{"compound": "2H-YCuO2", "space_group": "P63/mmc", "system": "Co substituting for Cu, 1 in 8", "method": "MS1", "total spin magnetic moment of the cell [μ_B]": 2, "maximum atom-resolved spin moment [μ_B]": 1.875}
{"compound": "HfZr5In6", "space_group": "Immm", "system": "Ta substituting for Zr (site 3 of 3), 1 in 15", "method": "PBEsol", "D(E) averaged from about 0.4 eV below to about 0.4 eV above EF [states/eV per atom]": 0.653}
{"compound": "Br3RbTl", "space_group": "R-3, No. 148", "system": "tin atom occupying a thallium lattice site (Sn_{Tl}) (site 1 of 2), 1/6 substitution", "method": "r2SCAN", "a-axis length [Å]": 8.298, "unit cell dimension c [Å]": 19.61, "doped-site bond distance d_avg, averaged over the 6 nearest neighbours [Å]": 2.635, "relative change in volume per atom [%]": 1.151}
{"compound": "Co4FeNi (11-20)", "space_group": "P3m1, No. 156", "system": "6.1 Å slab", "method": "r2SCAN", "work function [eV]": 4.3}
{"compound": "GeNiP3 (010)", "space_group": "Cc, No. 9", "system": "21.1 Å slab", "method": "HISS", "remark": "doubtful: it includes the strain energy of another functional's geometry", "γ_surf [J m⁻²]": 0.7}
{"compound": "kyanite (Al2SiO5)", "space_group": "P-1", "system": "Bi incorporated on the Al sublattice (site 4 of 4), 1 in 8", "method": "PBE0", "remark": "doubtful: the cell isn't fully relaxed", "calculated maximum gap around the Fermi energy [eV]": 5.949, "calculated highest occupied to lowest unoccupied eigenvalue gap [eV]": 5.949, "observed": "undoped Al2SiO5 (kyanite, P-1): band gap 9.4 eV (300 K, normal-incidence specular reflectance)"}
{"compound": "ClI2Li3", "space_group": "Imm2, No. 44", "system": "neutral interstitial argon (Ar_{i}), calculated in a cell of 30 atoms", "method": "evGW0@r²SCAN", "calculated maximum gap around the Fermi energy [eV]": 6.835, "calculated highest occupied to lowest unoccupied eigenvalue gap [eV]": 6.835}
{"compound": "Ge4SSeTe2", "space_group": "R3m, No. 160", "system": "phosphorus atom occupying a tellurium lattice site (P_{Te}) (site 1 of 2), 1/8 substitution", "method": "HSE06", "calculated maximum gap around the Fermi energy [eV]": 0.326, "calculated highest occupied to lowest unoccupied eigenvalue gap [eV]": 0.000}